Computed values

crystal & space group & case & method & remark & migration energy barrier [eV] \\
\hline
HfZrO4 & Pc, No. 7 & Be diffusing interstitially, an ordered alloy, path: the lowest for long-range travel along one line, charge +2 & r2SCAN & not checked against measurements & 0.96 \\